First-principles data

| formula | case | method | remark | Arrhenius activation energy of the gaseous product's desorption step, 250 °C [eV] | log10 k_des (k_des in s⁻¹) for the gaseous product at 250 °C |
|---|---|---|---|---|---|
| a-HfO₂ slab with 6.7 OH per nm² following Mo(CO)₆ → Mo(CO)₅(ads) + CO(g) | reaction Mo(CO)5* + H2 → Mo(CO)4(H2)* + CO, 1.19 nm² periodic slab, gas held at 10 Pa | transition-state theory on optB88-vdW//r2SCAN+rVV10 | not checked against measurements; one patch of a glass that a learned potential made | 0.34 | 11.2 |